Q: What does r2SCAN meta-GGA give for the (010) surface of ZnGePAs in Cc (7.8 Å film)?
A: The E_vac − E_VBM is 5.38 eV.

Q: What does WC give for a F-on-O substitution (site 5 of 12) in RbHSeO4 in P1 (8.33% F-doped) (remark: doubtful: the run may have ended in a false, metastable or unconverged electronic or spin state)?
A: The net μ_spin per cell is 0.200 Bohr magnetons and the maximum local spin moment is 0.022 Bohr magnetons.